crystal, symmetry, functional, remark, net magnetic moment μ [μB per atom]
MoTe, "P6_3/m, #176", r2SCAN+rVV10, -, 0.00
LiMgPt2Sb2, "R3m, #160", r2SCAN, -, 0.00
HNSc2, "P3m1, #156", r2SCAN, -, 0.17
AuRhS2, "R-3m, #166", r2SCAN, -, 0.00
AlNaO5W, "Cc, #9", r2SCAN, -, 0.00
AsC2Th3, "P6_3/mmc, #194", r2SCAN, -, 0.00
Ag2P2Si, "I-42d, #122", r2SCAN, -, 0.00
B2OsW3, "Fmm2, #42", r2SCAN, -, 0.00
NiO3Sc, "R3, #146", r2SCAN+U, -, 0.20
B2CCo2Y, "I4/mmm, #139", PBEsol, -, 0.00
ordered NaI0.5Br0.5, "R-3m, #166", r2SCAN+rVV10, -, 0.00
LaIr2Sn2, I4/mmm, LDA, -, 0.00
Pd3Te4Ti2, "Cm, #8", PBEsol, -, 0.00
LaGaSe2, R-3m, r2SCAN+rVV10, -, 0.00
CuIrZr4, "I422, #97", r2SCAN, -, 0.00
BW2, "Cmcm, #63", r2SCAN, -, 0.00
Li2WO4·H2O, P1, PBEsol, -, 0.00
Al2MgPt, "Cmcm, #63", r2SCAN, -, 0.00
MgPd6SnB, F-43m, r2SCAN, -, 0.00
K2ZnTe2, Ibam, r2SCAN+rVV10, -, 0.00
LaTiTaO6, Pna21, r2SCAN, -, 0.00
ClNSr2, "R-3m, #166", r2SCAN+rVV10, -, 0.00
AsI2Y2, "P-3m1, #164", r2SCAN+rVV10, -, 0.00
HgLi3Se, "P4/nmm, #129", r2SCAN+rVV10, -, 0.00
Ca2F5OY, "Imm2, #44", PBEsol, -, 0.00
F6In2Si, "Fm-3m, #225", HSE06, -, 0.00
CuLaSn3, "I4mm, #107", r2SCAN, -, 0.00
CrSe6Sn2Tl, "C2/m, #12", r2SCAN+rVV10, the magnetic order is undecided, 0.00
ScZnAl, Imma, r2SCAN, -, 0.00
Ga3Hg, "R-3m, #166", PBEsol, -, 0.00
LaPdAl3, I4mm, r2SCAN, -, 0.00
HoIn9, Cmmm, r2SCAN, 4f moments left out, 0.00